At the r2SCAN+SOC level, GaLaBaO4 (No. 19) shows a valence-band spin splitting of 34 meV, a VB spin-splitting coefficient α of 0.17 eV Å and a magnitude of the conduction-band spin splitting of 0.00 meV. At the r2SCAN+rVV10 level, C18H10FeN4 (No. 2) shows a density-of-states mass of conduction electrons of 11 mₑ, an effective density of states in the conduction band at 300 K of 9e+20 per cm³, an E_CB2 − E_CB1 of 0.01 eV, a density of states effective mass of holes of 25 mₑ, an effective DOS Nv (T = 300 K) of 3.2e+21 per cm³ and an energy separation ΔE to the next valence band of 0.01 eV.